Calculated properties

(100) SnZr₂ surface (P4/nmm), 8.1 Å thick layer by r²SCAN+rVV10 => surface energy 1.98 J/m^2
PtPd2Au (R-3m), (10-10) surface, 8.0 Å film by optB88-vdW (remark: doubtful: it includes the strain energy of another functional's geometry) => surface energy 1.67 J/m^2
Nb3Rh (Fm-3m), (110) surface, 6.8 Å film by r²SCAN+SOC => surface energy 2.44 J/m^2
(001) AlNi₈ surface (I4/mmm), 3.5 Å thick layer by DFT (r2SCAN) (remark: doubtful: it includes the strain energy of another functional's geometry) => surface energy 2.45 J/m^2